Calculated properties

compound & functional & net magnetic moment [μB per atom] & observed \\
\hline
bcc Co & GGA-PBEsol & 1.7 & saturation moment per atom 1.41 μB (bcc) \\